formula  symmetry  functional  shear modulus [GPa]  Young's modulus (Y) [GPa]
cubic Ir3ScB  Pm-3m  r2SCAN  132  338
orthorhombic Ir5FeLa4  Pbam  r2SCAN  19  55
ZnIn2SnN4  Pmn21  r2SCAN+rVV10  61  161
rhombohedral Lu5Na3Rb2O10  R-3m  r2SCAN  53  134
KLiO  P4/nmm  r2SCAN  29  71
trigonal Th2SiTe2  P-3m1  r2SCAN+D4  12  31
cubic Bi6Sr4O19  I23  r2SCAN+rVV10  34  83
cubic Cd3Y4F18  I-43m  r2SCAN  36  95
orthorhombic FeScSi  Pnma  r2SCAN  70  173
hexagonal OsW2N  P63/mmc  r2SCAN  224  564
orthorhombic Ga2VO8As  Amm2  r2SCAN  62  156
(NH4)2Cd(NH3)2(C2O4)Cl2  P-1  r2SCAN+rVV10  5  13